Calculated properties

formula  space group  method  largest Pockels coefficient [pm/V]  largest n3r [pm/V]  largest n3r over the permittivity along the field [pm/V]
CeHf3O8  P1  r2SCAN  7.00  86.3  2.72